Calculated properties

| formula | space group | method | shortest Ga–Al distance [Å] | shortest La–Al distance [Å] |
|---|---|---|---|---|
| LaGa2Al2 | P4/nmm | r2SCAN | 2.52 | 3.36 |